With HSE06 on r2SCAN geometries, we obtain for an O atom (bonded to 1 In, 1 Ga and 1 Zn; 1.73 Å from the defect) at interstitial H (charge +1; as a hydroxyl; nearest metals Ga at 2.3 Å, In at 2.6 Å, Ga at 2.6 Å, Zn at 2.7 Å and Ga at 2.9 Å) in InGaZnO4 in the amorphous state (remark: such values missed their lab check; a learned potential made the glass; the sign means little, as η is near 1) a NQCC C_Q for ¹⁷O of 4.16 MHz.